RPBE//rev-vdW-DF2 run on the reaction cyclo[CH2CH2CH2CH2CH]* → cyclo[CH2CH2CH2CHCH]* + H* on Al-terminated θ-CuAl2(001) (remark: not checked against measurements) finished: reaction energy with each species adsorbed separately = 0.31 eV